DFT results

With GGA-PBEsol, we obtain for Fe₃Si₄ (space group C2/m, #12) a density of states within about 0.2 eV of the Fermi level of 0.836 states/eV per atom, a spin polarisation near the Fermi level of 0.58 % and a largest spin moment on one atom of 0.349 μB.
With vdW-DF2, we obtain for NaF3 (space group R-3m) an elastic constant C33 of 87.44 GPa, an elastic constant C44 of 2.24 GPa and a Poisson's ratio (Hill average) of 0.408.
Calculations on a Zn(Al) center in ScIn₂AlN₄ (space group P2/m, #10) (1-in-4 replacement) with HSE (remark: doubtful: the moment doesn't fit the electron count, so bands are partly filled on this k-mesh) yield a calculated widest gap near the Fermi level of 1.922 eV, a calculated gap between filled and empty levels of 0.000 eV, a net spin moment of the cell of 0.500 μB and a largest spin moment on one atom of 0.094 μB.
With HSE, we obtain for a (311)-oriented L12 Pd₃Ag surface (10.6 Å thick film) a density of states within about 0.2 eV of the Fermi level of 0.679 states/eV per atom.
Calculations on a Br(Se) center (next to 4 Hg) in Hg₃Zn₅S₅Se₃ (space group P3m1, #156) (1-in-9 replacement) with r²SCAN (remark: doubtful: the moment doesn't fit the electron count, so bands are partly filled on this k-mesh) yield a net spin moment of the cell of 0.556 μB and a largest spin moment on one atom of 0.027 μB.
With GAM, we obtain for Hf5Ta2C7 (space group C2/m) a density of states within about 0.4 eV of the Fermi level of 0.229 states/eV per atom.
Calculations on a neutral Ir vacancy (11-fold site) in ZrIr (space group P21/m) (32-atom cell) with HISS yield a density of states within about 0.4 eV of the Fermi level of 0.298 states/eV per atom.
With GGA-PBEsol, we obtain for YTi₂Ni₉ (space group R3̄m, #166) a formation energy of -0.37 eV/atom.
With r²SCAN, we obtain for the (100) surface of Pu2Pd2In (space group P4/mbm) (7.4 Å film) (remark: not the ground state) a net magnetic moment of 2.26 μB/atom.
With HSE12, we obtain for a (101)-oriented SrGaAlSe₄ surface (space group P4/nbm, #125) (7.2 Å thick film) an electron affinity of 3.27 eV.
Calculations on the (110) surface of AuSn4 (space group I41/a) (8.8 Å film) with LDA yield a work function of 4.15 eV.
With r²SCAN, we obtain for a S(N) center in Hf₂CN (space group I4₁/amd, #141) (1-in-8 replacement) a lattice constant a of 4.619 Å, a lattice constant c of 9.302 Å, a mean distance from the doped site to its 6 nearest neighbours of 2.461 Å and a change in volume per atom of 2.940 %.